Calculated properties

r²SCAN predicts that the Cl_Cu + N_i defect complex in copper [Fm-3m, no. 225] (108-site supercell, 3.84 Å apart, sharing 1 host neighbour, N beside 6 Cu) (remark: not checked against measurements) has a binding energy E<sub>b</sub> (positive values indicate an attractive interaction) of 0.016 eV.